r²SCAN gives MoCrGaC [P-6m2] an average Bader volume of Mo of 13.7 Å^3, an average Bader volume of Cr of 9.8 Å^3, an average Bader volume of Ga of 16.8 Å^3 and an average Bader volume of C of 9.7 Å^3.